Calculated properties

Q: What does DFT-HSE06 give for the (100) surface of IrRh3 [I4/mmm, #139] (7.6 Å thick)?
A: The work function is 5.38 eV.